DFT results

Crystal; Space group; System; Method; Remark; Result
the reaction C2H5* + O* → C2H4* + OH* on Ru(10-11); -; -; r2SCAN+rVV10//rev-vdW-DF2; not checked against measurements; reaction energy for separately adsorbed reactants and products 0.04 eV
heavily antimony-doped SiGe (F-43m, 1.5×10²¹ dopant atoms/cm³ on 6.25% of the silicon sites); -; ordered alloy, periodic array of neutral dopants, at the undoped r2SCAN lattice, no spin-orbit coupling; TASK on r2SCAN geometries; not checked against measurements; "rigid-band E_F − E_CBM of the pure host at equal electron concentration 0.369 eV; density of states at E_F with the host bands unperturbed and E_F shifted to give the same electron concentration 6.4e+21 per eV per cm³"
gaseous Ti(NMe2)4; -; name: tetrakis(dimethylamido)titanium (TDMAT); ωB97M-V without VV10//ωB97X-D3(BJ); -; dipole moment μ 0.00 D
3C-SiC; F-43m; W on Si's site; r2SCAN; -; "nearest-neighbour W–C distance, charge state 0 2.03 Å; off-centre displacement of the W atom at charge 0 0.02 Å"
La/Mo co-substituted Pca2₁ HfO2 (La on 6.25% of cation sites, Mo on 3.12% of cation sites); -; stress-free, one quasi-random Hf29La2MoO64 cell; HSE06; not checked against measurements; "a-axis length 5.307 Å; lattice parameter b 5.079 Å; c lattice parameter 5.102 Å"
InGaZnO4 (amorphous, quench rate = 270 K/ps); -; Ga atom (bonded to 4 O at 1.81 to 1.88 Å), defect-free, quenched sample 6; r2SCAN; "such values missed their lab check; a learned potential made the glass"; "⁷¹Ga quadrupolar coupling constant C_Q 14.4 MHz; asymmetry parameter of the nuclear quadrupole interaction 0.68"
isolated system of one neutral boron atom and one neutral krypton atom; -; lowest electronic state found, spin-unrestricted; scalar-relativistic r2SCAN; -; "number of excess majority-spin electrons at a distance of 1.5 Å 1; number of excess majority-spin electrons at a distance of 1.6 Å 1; number of excess majority-spin electrons at a distance of 1.8 Å 1; number of excess majority-spin electrons at a distance of 2 Å 1; number of excess majority-spin electrons at a distance of 2.2 Å 1; number of excess majority-spin electrons at a distance of 2.4 Å 1"
In-Ga-Zn oxide (amorphous, 1:1:2 metal atomic ratio); -; "Zn atom (bonded to 6 O; to 5 O without the defect; 2.51 Å from the defect) at interstitial H (charge -1; as a hydroxyl; nearest metals Zn at 2.5 Å, Zn at 2.5 Å, Zn at 2.6 Å, Ga at 2.7 Å and In at 2.8 Å)"; LAK on r2SCAN geometries; "such values missed their lab check; a learned potential made the glass; metals trap two of the electrons, and in HSE06 such forms are almost never as stable as charge +1; includes a lasting rearrangement of the glass"; nuclear quadrupole coupling constant C_Q of ⁶⁷Zn 19.9 MHz
pristine W(110); -; "reaction MoCl5 → MoCl4* + Cl* at a full inhibitor layer of butanethiol (bound by BuSH → C4H9* + S* + ½ H2; 2.7 per nm²), less one molecule per cell,, 1.48 nm² cell, gas at 10 Pa"; transition-state theory on rev-vdW-DF2//r2SCAN+rVV10; "not checked against measurements; an unconfirmed saddle; with estimated vibrations"; "Arrhenius activation energy referenced to the adsorbed state at 400 °C 0.66 eV; log k (base 10, k in s⁻¹) for the surface reaction from the adsorbed state at 400 °C 8.3; log10(k_−1/s⁻¹) for the reverse step at 400 °C 7.0; log10 of the site-normalised forward rate (s⁻¹) at 400 °C, reverse step neglected 4.1"
rutile MgF2; P42/mnm; As on the F site, with the pure elements as reservoirs; rev-vdW-DF2 with HSE06 band edges; "an unsure finite-size correction; not checked against measurements"; "energy of defect formation with the Fermi level at the gap centre 9.75 eV; preferred defect charge q with the electron chemical potential at mid-gap 2 e"
gas-phase reaction Nb((CH3)3CN)(N(CH3)2)3 → Nb(N(CH3)2)3 + (CH3)3CN; -; -; PBE0-D3(BJ); "not checked against measurements; a species has a lower, rearranged form"; "ΔH_r(T = 298 K) 525.8 kJ mol⁻¹; ΔS at 298 K and 1 bar 205 J/(mol K)"
OH-terminated amorphous SiO2 (4.1 OH nm⁻²); -; "reaction O-H* + Ru(EtCp)(dmpd) → O-Ru(EtCp)* + Hdmpd (Ru(EtCp)(dmpd) = (2,4-dimethylpentadienyl)(ethylcyclopentadienyl)ruthenium) at a full inhibitor layer of butylphosphonic acid (bound by BuPO3H2 + OH* → PC4H10O3* + H2O; 3.4 per nm²), less one molecule per cell,, 1.45 nm² cell"; r2SCAN+rVV10; "not checked against measurements; one patch of a glass that a learned potential made; the slab has a lower form"; "adsorbed-product state energy with respect to the isolated reactants 0.71 eV; reaction energy from the separated reactants to the separated products 0.94 eV"
surface reaction HBr(ads) → Br(ads) + H(ads) on Al-terminated Al3Ta(110); -; -; r2SCAN+rVV10//rev-vdW-DF2; the same calculation in rev-vdW-DF2 missed its lab check; "barrier height from the adsorbed reactant to the transition state 0.09 eV; transition-state energy referenced to the vapor-phase reactant -0.21 eV"
OH-terminated amorphous Al2O3 (7.2 OH nm⁻²); -; "Mo(CO)6 adsorbed on a full inhibitor layer of 1,3-dimethylimidazol-2-ylidene (bound by IMe → IMe*; 0.9 per nm²), 1.11 nm² cell"; r2SCAN+rVV10; "one patch of a glass that a learned potential made; the slab has a lower form"; "shortest oxygen–hydrogen distance, from the molecule to the surface 2.04 Å; height of the precursor Mo atom above the topmost heavy atom of the undisturbed layer -0.5 Å; total Bader charge of the adsorbed molecule -0.05 e"
pristine Mo(110); -; "reaction MeSO3H → O3SMe* + H* (by O-H scission; MeSO3H = methanesulfonic acid), 1.12 nm² cell, gas at 10 Pa"; transition-state theory on r2SCAN+rVV10; "this method missed its lab check on sticking probabilities; a lower, reacted state exists; an upper limit; no saddle was found"; "log10 of the net rate per site in s⁻¹ at 150 °C, ignoring competing reactions 4.4; log10 of the net rate per site in s⁻¹ at 250 °C, ignoring competing reactions 4.4; log10 of the net rate per site in s⁻¹ at 350 °C, ignoring competing reactions 4.3; log10 of the net rate per site in s⁻¹ at 450 °C, ignoring competing reactions 4.3"
In-Ga-Zn oxide (amorphous, 5:1:3 metal atomic ratio); -; O atom (bonded to 4 In at 2.11 to 2.38 Å), defect-free, quenched sample 2; LAK on r2SCAN geometries; "such values missed their lab check; a learned potential made the glass"; ¹⁷O QCC (C_Q) 2.80 MHz